Calculated properties

We ran r²SCAN on Ba2Au3Sn5 (space group C2/c) and found that its E_form is -0.60 eV per atom. When Ti10Al3Sb3 (space group P-62m) is calculated with r²SCAN, the E_form is -0.47 eV per atom. We ran r²SCAN on Y2TiNbGe2 (space group P-4m2) and found that its E_form is -0.77 eV per atom. We ran r²SCAN on Ca2Pd4SnSb3 (space group P-4m2) and found that its E_form is -0.75 eV per atom. When LiPtCd2 (space group Fm-3m) is calculated with r²SCAN, the E_form is -0.47 eV per atom. When CdGe(PO4)2 (space group C2/m) is calculated with r²SCAN, the E_form is -2.11 eV per atom. When Sc4NiIr2 (space group R-3m) is calculated with r²SCAN, the E_form is -0.85 eV per atom. We ran r2SCAN+rVV10 on Au3VSe4 (space group P-43m) and found that its E_form is -0.21 eV per atom. We ran r2SCAN+rVV10 on Ca3YTe4 (space group Cmmm) and found that its E_form is -1.82 eV per atom. We ran r²SCAN on NaCd2OsO6 (space group P21/c) and found that its E_form is -1.27 eV per atom. We ran r²SCAN on Cu2Au6Zn (space group P42/mnm) and found that its E_form is -0.09 eV per atom. We ran r²SCAN on NaLi2Ba3H9 (space group P-3m1) and found that its E_form is -0.57 eV per atom.